Calculated properties

CrTiHfN₃ (space group P3m1, No. 156), (112̄0) surface plane, 4.6 Å slab by MACE-MPA-0 (machine-learned potential) (remark: not the ground state) -> γ_surf 2.39 J/m^2
Ca2ScOsO6 (space group P21/c), (010) surface, 8.4 Å film by HSE06 hybrid DFT (remark: not the ground state) -> γ_surf 1.51 J/m^2
W₅Mo₄ (space group I4/mmm, No. 139), (110) surface plane, 13.3 Å slab by HSE06 hybrid DFT (remark: doubtful: it includes the strain energy of another functional's geometry) -> γ_surf 3.47 J/m^2
CrWN2 (space group R3m), (11-20) surface, 7.1 Å film by HSE06 hybrid DFT (remark: not the ground state; doubtful: it includes the strain energy of another functional's geometry) -> γ_surf 1.98 J/m^2
Ba₂Al (space group C2/m, No. 12), (110) surface plane, 8.8 Å slab by MS-B86bl (remark: doubtful: it includes the strain energy of another functional's geometry) -> γ_surf 0.29 J/m^2
In3BAs2Sb2 (space group Cm), (010) surface, 6.3 Å film by r2SCAN meta-GGA -> γ_surf 0.51 J/m^2
TaNbC₂ (space group P4/nmm, No. 129), (100) surface plane, 7.9 Å slab by r2SCAN meta-GGA -> γ_surf 3.38 J/m^2
Sc4BBrCl4 (space group C2/m), (010) surface, 3.6 Å film by r2SCAN meta-GGA -> γ_surf 0.78 J/m^2